DFT results

the reaction SiF* → F* + Si* on Ni/Si-terminated NiSi(010) (axes b < a < c) was studied in optB88-vdW//rev-vdW-DF2 (remark: not checked against measurements), where its reaction energy at infinite separation of the adsorbed species equals 0.05 eV. the reaction Al(CH3CH(CH2)CH3)3* + Ti(N(CH3)2)2Cl2* → Al(CH3CH(CH2)CH3)3Cl* + Ti(N(CH3)2)2Cl* on Al-terminated Al3Ti(110) was studied in rev-vdW-DF2, where its dTS(Ti-Cl), breaking bond equals 2.96 angstrom, its TS Al···Cl distance (bond formation) equals 3.17 angstrom, its imaginary frequency of the transition state (magnitude, rigid slab) equals 53 1/cm, its net Bader charge of the adsorbate at the transition state equals -1.39 e and its E_ZPE(TS) − E_ZPE(IS) equals -0.07 eV. OH overlayer on CoAl(110) with both Al and Co exposed (0.91 nm² cell) was studied in rev-vdW-DF2 (remark: not checked against measurements; lies above a mixture of thinner and denser layers in rev-vdW-DF2), where its average formation energy per adsorbed species at 6.6 per square nanometre, relative to H₂O and H₂ in the gas phase equals -0.88 eV and its average formation energy per adsorbed species at 8.8 per square nanometre, relative to H₂O and H₂ in the gas phase equals -0.87 eV. Within ωB97X-D3(BJ), the post-reaction complex of the ligand exchange Ga(CH₃)₃ + BCl₃ → Ga(CH₃)₂Cl + BCl₂CH₃ in the gas phase (singlet) is found to have a B–C distance (bond formed in the reaction) of 1.57 angstrom and a Mayer bond index of the B-C bond that the reaction creates of 1.24. An O atom (bonded to 2 In and 1 Ga at 1.82 to 2.13 Å) in amorphous In-Ga-Zn oxide (In:Ga:Zn = 5:1:3) (defect-free, quenched sample 4) was studied in r2SCAN with semicore states (remark: such values missed their lab check; a learned potential made the glass), where its C_Q (e²qQ/h) of ¹⁷O equals 5.49 MHz. Within transition-state theory on rev-vdW-DF2//r2SCAN+rVV10, the reaction O-H* + MoO2Cl2 → O-MoO2Cl* + HCl at a full inhibitor layer of (dimethylamino)trimethylsilane (bound by SiMe3(NMe2) + H* → SiC3H9* + C2H7N; 2.5 per nm²), less one molecule per cell, on (101)-oriented α-cristobalite SiO₂ with single ≡Si–OH groups at a surface concentration of 4.9 nm⁻² (1.63 nm² cell, gas at 10 Pa) (remark: not checked against measurements; with estimated vibrations) is found to have a base-10 logarithm of the per-site net rate in s⁻¹ at 250 °C, assuming no competing reactions of -2.7, a base-10 logarithm of the per-site net rate in s⁻¹ at 400 °C, assuming no competing reactions of -2.4 and a base-10 logarithm of the per-site net rate in s⁻¹ at 550 °C, assuming no competing reactions of -2.1. the gas-phase reaction InH2Ph → InH + C6H6 was studied in transition-state theory on PBE0-D3(BJ) (remark: not checked against measurements), where its decadic logarithm of k∞ in s⁻¹ at a temperature of 200 °C equals -10.7, its decadic logarithm of k∞ in s⁻¹ at a temperature of 300 °C equals -6.5 and its decadic logarithm of k∞ in s⁻¹ at a temperature of 400 °C equals -3.5. Within r2SCAN, a Zn atom (with a share of the trapped electrons; neighbours O at 1.90, 1.94 and 1.97 Å; nearest metal Zn at 3.04 Å; 2.55 Å from the defect) at an O vacancy (charge 0; the missing O was bonded to 3 In and 1 Zn; nearest metals In at 2.0 Å, In at 2.4 Å, Zn at 2.6 Å, In at 2.8 Å and Zn at 3.4 Å) in amorphous In-Zn-O with In:Zn = 1:1 (remark: not checked against measurements; a learned potential made the glass; with the core hole its sign may differ) is found to have a Zn 1s XPS binding energy shift (initial-state approximation) referenced to the mean of all Zn sites in the defect-free film of 0.85 eV and a Zn 1s BE shift (initial state only, same atom, defective minus pristine) of 0.62 eV. The point defect Oᵢ in InP (charge 0, atom: O with 1 P at 1.58 Å and 1 In at 2.09 Å, part of the defect) was studied in HSE06 ΔSCF on r2SCAN geometries (remark: such values missed their lab check; one k-point can split like atoms by about 0.3 eV), where its O 1s core-level binding energy shift relative to substitutional O on the P site in charge state +1 equals -0.60 eV. Within ωB97X-D3(BJ), gaseous Hf(EtCp)(NMe2)3⁺ (doublet, cation of: tris(dimethylamido)(ethylcyclopentadienyl)hafnium) is found to have a lowest spin population on any dimethylamino ligand from Hirshfeld analysis of 0.01 and a highest Hirshfeld spin population of any NMe2 group of 0.91. Within r2SCAN+rVV10, tricarbonyl(trimethylenemethane)ruthenium adsorbed on a full inhibitor layer of HCOOH (bound by HCOOH → CHO2* + ½ H2; 7.6 per nm²), less one molecule per cell, on bare ruthenium(0001) (1.57 nm² cell) (remark: the inhibitors move aside, over an unknown barrier) is found to have a closest approach of the molecule's O to any surface Ru atom of 2.20 angstrom, a h(Ru) of the precursor above the uppermost heavy atom of the unperturbed layer of 2.6 angstrom and a Bader charge of the adsorbate of -0.03 e. gaseous SeHMe (name: hydrido(methyl)selenium) was studied in B2GP-PLYP-D3(BJ)//ωB97X-D3(BJ) (remark: not checked against measurements), where its first adiabatic ionization energy equals 8.87 eV. Within HSE06, H_i near the interface of Si₀.₅Ge₀.₅ pseudomorphically grown on Si(001) (4.1 Å into the Si from interface 1, bonded to 2 Si at charge +1, bonded to 1 Si at charge -1) (remark: one site in one model; this method missed its lab check) is found to have a defect transition level (+1/-1) above EV of Si₀.₅Ge₀.₅ of 0.27 eV, a depth of the (+1/-1) level below the Si₀.₅Ge₀.₅ conduction band minimum of 0.47 eV, a +1/-1 CTL with respect to the VBM of Si of 0.78 eV and a (+1/-1) charge transition level below the CBM of Si of 0.35 eV. polar orthorhombic (Pca21) HfO₂ with Sm on 6.25% of the cation sites and compensating vacancies on 1.56% of the O sites (stress-free, one quasi-random Hf30Sm2O63 cell, uniform polarization reversal with the polar and spacer layers swapping roles) was studied in r2SCAN+rVV10 (remark: not checked against measurements), where its energy difference between the reversed and initial states at fixed dopant positions equals 21.3 meV per formula unit and its ½ΔP on switching, c-axis component equals 48.6 μC cm⁻². Within HSE06-D3(BJ)//r2SCAN+rVV10, the reaction OH* + CF3COOH → O2CCF3* + H2O (surface group's replacement) on hydroxyl-terminated α-Al₂O₃(0001), 15.3 bridging OH per nm² (1.37 nm² cell) (remark: not checked against measurements) is found to have a reaction energy from separated reactants to separated products of -0.29 eV. Within r2SCAN on r2SCAN+rVV10 geometries, one H2 molecule in amorphous ZrO2 (at one cell's lowest site, centred 2.37 Å from the nearest atom of the undisturbed glass, closest contact H to O 2.31 Å) (remark: not checked against measurements; a learned potential made the glass; for the intact gas, which may also react with the glass) is found to have a solution energy E_sol (gas-phase reference, negative = bound) of 0.19 eV.